Simulation summary

compound & case & theory & remark & mean energy of the second-lowest minority-spin Mo d level in the conduction band (above the valence band edge) [eV] & bottom of the second-lowest minority-spin Mo d level in the conduction band (above the valence band edge) [eV] & top of the second-lowest minority-spin Mo d level in the conduction band (above the valence band edge) [eV] & filling of the second-lowest minority-spin Mo d level in the conduction band [%] & share on Mo of the second-lowest minority-spin Mo d level in the conduction band [%] \\
\hline
bulk SnO$_2$ (P42/mnm) in which Mo substitutes for 4.17 mol% of the Sn (dopant density 1.1×10²¹ cm⁻³) & periodically doped with neutral impurities, r2SCAN cell parameters from before doping, excluding SOC & HSE06 on r²SCAN geometries & not checked against measurements & 5.72 & 5.63 & 5.76 & 0.0 & 66 \\
Mo-substituted ZnO (P63mc, Zn-site dopant fraction 2.08%, dopant density 8.8×10²⁰ cm⁻³) & periodically doped with neutral impurities, r2SCAN cell parameters from before doping, excluding SOC & TASK on r²SCAN geometries & not checked against measurements & 4.92 & 4.69 & 5.35 & 0.0 & 57 \\